HSE06 run on WV3C4 [Amm2] finished: theoretical band gap = 0.0 eV